{"compound": "rhombohedral NaAlS2", "space_group": "R3m", "method": "DFT (LDA)", "harmonic mean of the directional hole effective masses [m_0]": 0.783}
{"compound": "orthorhombic CoNi6Cu5", "space_group": "Immm", "method": "SevenNet-l3i5 (machine-learned potential)", "cell volume per atom [Å³ per atom]": 11.2}
{"compound": "orthorhombic AlCoNiCu", "space_group": "Pmmm", "method": "DFT (r2SCAN)", "enthalpy of formation [eV atom⁻¹]": -0.23}
{"compound": "Ba4Mg3Cu", "space_group": "P4/mmm", "method": "hybrid DFT (HSE06)", "N(E) within ~0.2 eV of EF [states/eV per atom]": 0.941}
{"compound": "tetragonal Y2W", "space_group": "I4/mmm", "system": "at a pressure of 8 GPa", "method": "DFT-PBEsol", "N(E) within ~0.2 eV of EF [states/eV per atom]": 1.204, "average electron speed at the Fermi level [10⁵ m/s]": 3.437}
{"compound": "cubic Rb3CoH6", "space_group": "Fm-3m", "method": "N12", "calculated Eg [eV]": 2.07}
{"compound": "monoclinic W3MoSe4Te4", "space_group": "Cm", "system": "+1% [100] uniaxial strain", "method": "r2SCAN+D3(BJ)", "largest Mo–ligand distance in the first coordination shell [angstrom]": 2.715, "average transverse strain [%]": -0.075}
{"compound": "tetragonal VFe2Al", "space_group": "P4/mmm", "method": "DFT-PBEsol", "N(E) within ~0.2 eV of EF [states/eV per atom]": 0.461, "average electron speed at the Fermi level [10⁵ m/s]": 1.917}